DFT results

| compound | functional | remark | forward barrier Ea,fwd, referenced to the adsorbed reactant [eV] |
|---|---|---|---|
| H abstraction from adsorbed SiH3OC(CH3)(CHC(CH3)(O)), giving SiH2OC(CH3)(CHC(CH3)(O))* + H*, on Co/Si-terminated CoSi(100) | rev-vdW-DF2 | this method missed its lab check; a lower, chelated state may have been missed; it probably has a faster way to split | 0.18 |
| CH2NH2* dissociation into CH2NH* and H* on the Si-terminated C49-TiSi2(021) surface (a < c < b) | r2SCAN+rVV10//rev-vdW-DF2 | the same calculation in rev-vdW-DF2 missed its lab check; the surface itself rearranges | 1.22 |